(110) WGeSi surface (I4mm), d_slab = 4.6 Å | GGA-PBE | work function 4.51 eV
(10-10) Ti2CN surface (R-3m), d_slab = 5.2 Å | rev-vdW-DF2 (remark: doubtful: it includes the strain energy of another functional's geometry) | surface energy 3.97 J/m2
MoSSe, neutral antisite selenium on the sulfur sublattice in a sheet, periodic cell with 36 atoms | HSE06 hybrid DFT | theoretical widest gap near the Fermi level 2.119 eV | theoretical gap between filled and empty levels 2.119 eV
Y4P2S3 (P-6m2) | DFT-LDA | energy of formation -1.70 eV/atom
Al2InGaP4 (P-42m) | GFN1-xTB (tight binding) | highest zone-centre vibration of the computed cell 370.4 cm⁻¹
(010) ordered Zr0.5Ti0.5Si surface (Pmn21), d_slab = 20.1 Å | GGA-PBEsol | surface energy 2.69 J/m2
ScTaB4 (Pmmm), neutral antisite scandium on the tantalum sublattice, 24-atom supercell, -1.5% in-plane biaxial strain, (001)-oriented (hexagonal parent {10-10}) | GGA-PBE | density of states within about 0.4 eV of the Fermi level 0.149 states/eV per atom
TiMoN2, (10-10) film, about 7 Å thick | r2SCAN meta-GGA | work function 4.31 eV